We ran TASK on interstitial-type O defect near the boundary of non-crystalline HfO$_{2}$ on non-crystalline In$_{2}$O$_{3}$ (layer: amorphous In$_{2}$O$_{3}$, distance from interface 1: 6.8 Å, bonded atoms: 1 In + 2 O (charge +2), 4 In (charge -2)) (remark: one site in one model; the glass itself may hold the carrier; includes a wider rearrangement of the stack; the defect moves or rebonds away from this site; its depth differs with its charge; the same calculation in HSE06 missed its lab check) and found that its trap energy E$_{T}$ − E$_{V}$ for the 0/-2 transition, with respect to the a-In$_{2}$O$_{3}$ valence band is 1.25 eV.